Q: What does PET-OMat-S (machine-learned potential) give for Cd$_4$S$_2$SeTe [R3m] ((0001) biaxial strain, ε = +2%)?
A: The strain energy is 5.513 meV atom⁻¹ and the mean in-plane stress (negative in compression) is 1.484 GPa.

Q: What does LDA give for SnSi5 [C2/m] (+3% biaxial strain in the (100) plane, other dimensions held) (remark: doubtful)?
A: The strain energy is 23.40 meV atom⁻¹.

Task: estimate the rigid-ion Morse (force field) result for ilmenite-type ZnSiO$_3$ [R$\bar{3}$] (uniaxial ε_[1$\bar{1}$00] = +1.5%, ε$_⊥$ = 0).
Answer: strain energy 2.264 meV atom⁻¹ and uniaxial stress σ (positive in tension) 5.127 GPa

Q: What does PBEsol give for WMoO$_6$ [Imma] ([010] axis strained uniaxially by +1%)?
A: The strain energy is 1.833 meV atom⁻¹ and the uniaxial stress σ (positive in tension) is 4.651 GPa.